Tl₂Sb₂OF₁₀ (P2/c) was studied in DFT-r2SCAN, where its 6s orbital population per Tl atom (occupied states) equals 1.9, its occupied Tl 6s band center relative to the valence band maximum equals -0.95 eV, its 6p orbital population per Tl atom (occupied states) equals 0.3, its occupied Tl 6p band center relative to the valence band maximum equals -2.97 eV, its 5s orbital population per Sb atom (occupied states) equals 0.6 and its occupied Sb 5s band center relative to the valence band maximum equals -7.92 eV.
Within r²SCAN+U, InTi₂(PO₄)₃ (R3̄c) is found to have a 3p orbital population per P atom (occupied states) of 1.0, an occupied P 3p band center relative to the valence band maximum of -6.29 eV, a 2p orbital population per O atom (occupied states) of 5.0 and an occupied O 2p band center relative to the valence band maximum of -3.97 eV.
Ti₃W₂MoB₄ (Amm2) was studied in DFT-r2SCAN, where its 3d orbital population per Ti atom (occupied states) equals 2.9, its barycentre of the filled part of the Ti 3d band referenced to the Fermi energy equals -1.97 eV, its 5d orbital population per W atom (occupied states) equals 4.9, its barycentre of the filled part of the W 5d band referenced to the Fermi energy equals -3.05 eV, its 4d orbital population per Mo atom (occupied states) equals 5.2 and its barycentre of the filled part of the Mo 4d band referenced to the Fermi energy equals -2.88 eV.
Na₃Tl₃MnI₈ (R3̄m) was studied in r²SCAN+U+rVV10, where its 6s orbital population per Tl atom (occupied states) equals 2.0, its occupied Tl 6s band center relative to the valence band maximum equals -4.17 eV, its 6p orbital population per Tl atom (occupied states) equals 0.9, its 3d orbital population per Mn atom (occupied states) equals 5.2, its occupied Mn 3d band center relative to the valence band maximum equals -4.10 eV and its 5p orbital population per I atom (occupied states) equals 5.5.
Within DFT-r2SCAN, Hf2Ta4Ga3C3 (C2/c) is found to have a 5d orbital population per Hf atom (occupied states) of 3.0, a barycentre of the filled part of the Hf 5d band referenced to the Fermi energy of -3.36 eV, a 5d orbital population per Ta atom (occupied states) of 3.9, a barycentre of the filled part of the Ta 5d band referenced to the Fermi energy of -3.55 eV, a 4s orbital population per Ga atom (occupied states) of 1.1 and a barycentre of the filled part of the Ga 4s band referenced to the Fermi energy of -6.74 eV.
NiSbAsO₆ (P3̄1c) was studied in r²SCAN+U, where its 4s orbital population per As atom (occupied states) equals 0.7, its occupied As 4s band center relative to the valence band maximum equals -9.71 eV, its 4p orbital population per As atom (occupied states) equals 1.1, its occupied As 4p band center relative to the valence band maximum equals -5.60 eV, its 2p orbital population per O atom (occupied states) equals 5.0 and its occupied O 2p band center relative to the valence band maximum equals -2.88 eV.
Within r²SCAN+rVV10, Cs₃Br₂F (Cmcm) is found to have a 5p orbital population per Cs atom (occupied states) of 6.0, an occupied Cs 5p band center relative to the valence band maximum of -6.65 eV, a 4p orbital population per Br atom (occupied states) of 5.8, an occupied Br 4p band center relative to the valence band maximum of -0.69 eV, a 2p orbital population per F atom (occupied states) of 5.9 and an occupied F 2p band center relative to the valence band maximum of -1.53 eV.
Tl₃InCl₆ (P4₂/m) was studied in r²SCAN+rVV10, where its 3p orbital population per Cl atom (occupied states) equals 5.4 and its occupied Cl 3p band center relative to the valence band maximum equals -1.59 eV.
Ca₅CrN₅ (C2/m) was studied in DFT-r2SCAN, where its 3d orbital population per Cr atom (occupied states) equals 4.2, its occupied Cr 3d band center relative to the valence band maximum equals -4.68 eV, its 2p orbital population per N atom (occupied states) equals 4.5 and its occupied N 2p band center relative to the valence band maximum equals -2.96 eV.
Within DFT-r2SCAN, HfTaMn (I4mm) is found to have a 5d orbital population per Hf atom (occupied states) of 3.2, a barycentre of the filled part of the Hf 5d band referenced to the Fermi energy of -1.95 eV, a 5d orbital population per Ta atom (occupied states) of 4.0, a barycentre of the filled part of the Ta 5d band referenced to the Fermi energy of -2.06 eV, a 3d orbital population per Mn atom (occupied states) of 6.0 and a barycentre of the filled part of the Mn 3d band referenced to the Fermi energy of -1.49 eV.
Rh₂InGa₂ (P4/mbm) was studied in DFT-r2SCAN, where its 4s orbital population per Ga atom (occupied states) equals 1.0, its barycentre of the filled part of the Ga 4s band referenced to the Fermi energy equals -7.44 eV, its 4p orbital population per Ga atom (occupied states) equals 2.0 and its barycentre of the filled part of the Ga 4p band referenced to the Fermi energy equals -4.23 eV.
Within r²SCAN+rVV10, Cs₂MgHg₂Te₄ (C2/m) is found to have a 5p orbital population per Te atom (occupied states) of 5.1 and an occupied Te 5p band center relative to the valence band maximum of -1.79 eV.